r2SCAN meta-GGA run on Sr5In5Si (P-6m2) finished: elastic constant (C11) = 50.6 GPa, elastic constant (C12) = 26.8 GPa, elastic constant (C13) = 24.4 GPa, elastic constant (C33) = 62.3 GPa, elastic constant (C44) = 15.1 GPa
r2SCAN meta-GGA run on Zr4Co2In5 (P2/m, No. 10) finished: elastic constant (C44) = 71.6 GPa, elastic constant (C55) = 52.6 GPa, elastic constant (C66) = 72.6 GPa, elastic constant (C15) = -11.4 GPa, elastic constant (C25) = 3.4 GPa, elastic constant (C35) = 8.1 GPa
r2SCAN meta-GGA run on NaBH4 (P42/nmc, No. 137) finished: elastic constant (C11) = 44.2 GPa, elastic constant (C12) = 7.7 GPa, elastic constant (C13) = 12.0 GPa, elastic constant (C33) = 49.2 GPa, elastic constant (C44) = 9.9 GPa, elastic constant (C66) = 8.9 GPa
r2SCAN meta-GGA run on SrSbTeO6 (P-31c) finished: elastic constant (C11) = 195 GPa, elastic constant (C12) = 115 GPa, elastic constant (C13) = 51.4 GPa, elastic constant (C33) = 93.3 GPa, elastic constant (C44) = 38.5 GPa, elastic constant (C15) = 12.3 GPa